Simulation summary

near-interfacial V_O defect with one N atom added, a-SiO2 on a-InGaZnO4, z = 5.6 Å into amorphous SiO2, with z = 0 at interface 1 / DFT-HSE06 (remark: one site in one model; shallow levels aren't counted; the passivant doesn't stay bonded at the defect; includes a wider rearrangement of the stack; a more oxidized form may be more stable; a charge that is stable in HSE06 wasn't tried in r2SCAN; its depth differs with its charge) / stable defect charge at EF − EV = 0, with EV that of a-InGaZnO4: 5 e / thermodynamically stable charge state for EF at the a-InGaZnO4 CBM: 0.00 e
O-vacancy complex with 2 N in place of 2 neighboring O, near the interface between amorphous Al2O3 and the amorphous InGaZnO4 beneath it, z = 0.2 Å into amorphous InGaZnO4, with z = 0 at interface 1 / DFT-r2SCAN (remark: one site in one model; shallow levels aren't counted; involves a charge at which two N have bonded as N2 or its anion; the defect moves or rebonds away from this site; includes a wider rearrangement of the stack; its depth differs with its charge) / stable defect charge at EF − EV = 0, with EV that of a-InGaZnO4: 6 e / thermodynamically stable charge state for EF at the a-InGaZnO4 CBM: 3 e